Computed values

Task: estimate the PBEsol+D3(BJ) result for neutral O in an interstitial position in NaBe₄As₃ (R-3m, No. 166) (32-atom supercell, referenced to the pure elements) (remark: doubtful: it includes the strain energy of another functional's geometry).
Answer: E_form -2.3 eV

Q: What does hybrid DFT (HSE06) give for neutral F in an interstitial position in Cs₂KCrBr₆ (Fm-3m, No. 225) (30-atom supercell, referenced to the pure elements) (remark: doubtful: it includes the strain energy of another functional's geometry)?
A: The E_form is -1.2 eV.

Q: What does vdW-DF3-opt2 give for a neutral Ti vacancy defect (14-fold site) in Ti₃Pt₄Si₄ (C2/m, No. 12) (33-atom supercell, referenced to the pure elements) (remark: doubtful: it includes the strain energy of another functional's geometry)?
A: The E_form is 1.7 eV.

Q: What does DFT-PBEsol give for a neutral Ni vacancy defect (next to 4 Si) in PtNi₃Si₅ (P3m1, No. 156) (36-atom supercell, referenced to the pure elements)?
A: The E_form is 0.6 eV.

Q: What does optPBE-vdW give for a neutral Zn vacancy in MgCdZnSe3 (P3m1) (54-atom cell, from the pure elements) (remark: doubtful: it includes the strain energy of another functional's geometry)?
A: The E_form is 3.2 eV.

Q: What does OFR2 give for a neutral Mo vacancy defect in NbMoN₂ (Pmma, No. 51) (32-atom supercell, referenced to the pure elements) (remark: doubtful: it includes the strain energy of another functional's geometry)?
A: The E_form is 1.4 eV.

Q: What does SevenNet-0 (machine-learned potential) give for the neutral Ba self-interstitial in Ba₂Pd₆SiP (R-3m, No. 166) (30-atom supercell, referenced to the pure elements) (remark: doubtful)?
A: The E_form is 2.3 eV.

Task: estimate the hybrid DFT (HSE06) result for a neutral Ti vacancy defect (site 4 of 4) in Ti₄CuAl₅ (P3m1, No. 156) (40-atom supercell, referenced to the pure elements) (remark: doubtful: it includes the strain energy of another functional's geometry).
Answer: E_form 2.6 eV

Task: estimate the DFT-PBEsol result for a neutral Zn vacancy in ScPt2Zn3 (P6/mmm) (36-atom cell, from the pure elements).
Answer: E_form 1.2 eV

Task: estimate the hybrid DFT (HSE06) result for the neutral P self-interstitial in hexagonal LaPO₄ (36-atom supercell, referenced to the pure elements).
Answer: E_form 3.5 eV

Q: What does MS1 give for neutral H in an interstitial position in Ti₄Co₇Ge₆ (Im-3m, No. 229) (34-atom supercell, referenced to the pure elements) (remark: doubtful: it includes the strain energy of another functional's geometry)?
A: The E_form is 0.5 eV.

Q: What does PET-OMat-S (machine-learned potential) give for a neutral Ag vacancy in ScPdAuAg (I-4m2) (32-atom cell, from the pure elements)?
A: The E_form is 0.9 eV.